We ran r²SCAN+rVV10 on an isolated Ru adatom on Ru(0001) carrying one I atom per four surface atoms (remark: functionals disagree on its spin; the slab's magnetism may be an artefact; the added element's arrangement is assumed) and found that its distance to the nearest Ru atom (at its lowest site) is 2.38 Å, its height above the clean surface's outermost atom (at its lowest site) is -0.45 Å, its Bader charge (at its lowest site) is 0.03 e and its magnitude of its Hirshfeld spin moment (at its lowest site) is 1.62 μB.